At the ωB97M-V//ωB97X-D3(BJ) level, gaseous W(O)Me (name: methyloxotungsten) shows a W 6s character of the added electron's orbital in the geometry-optimised anion of 57 %, a W 5d character of the added electron's orbital in the geometry-optimised anion of 29 %, a portion of the geometry-optimised anion's extra-electron orbital falling outside the shells occupied in the free atoms of 9 % and an RMS radius of the excess-electron orbital in the relaxed anion of 2.1 Å.

At the ωB97M-V//ωB97X-D3(BJ) level, gaseous W(O)H (name: hydridooxotungsten) shows a W 6s character of the added electron's orbital in the geometry-optimised anion of 54 %, a W 5d character of the added electron's orbital in the geometry-optimised anion of 32 %, a portion of the geometry-optimised anion's extra-electron orbital falling outside the shells occupied in the free atoms of 9 % and an RMS radius of the excess-electron orbital in the relaxed anion of 2.0 Å.